Computed values

## a free-standing (101) film of 5 cation layers cut from tetragonal (P42/nmc) HfO2, indexed on a 3.6 × 3.6 × 5.2 Å cell, with 4 × (O replaced by 2 F) on each face per 45 Å² cell
r2SCAN+rVV10 results
remark: not checked against measurements; it may have no barrier to the lower form; only metastable
cation layer 1–2 spacing (surface layer = 1, avg. of both sides): 3.320 angstrom
cation layer 2–3 spacing (surface layer = 1, avg. of both sides): 2.957 angstrom